| compound | system | functional | remark | net Ru atom uptake per ALD cycle at 100 °C [atoms/nm²] |
|---|---|---|---|---|
| thermal ALD of Ru on Ru(0001) from Ru(C6H6)(tmm), then O2, then CH3OH | doses: 10 Pa for 2 s then 100 Pa for 10 s then 100 Pa for 10 s, with 5 s purges, tmm: trimethylenemethane | a mean-field microkinetic model on r2SCAN+rVV10//rev-vdW-DF2 (worse than guessing on published processes) | this model missed its lab check; the model has no sink for the precursor's carbon, so any that stays limits growth; no growth of Ru, with solid RuO2 favoured; that may be false, as this functional puts deposition too far uphill | 0.00 |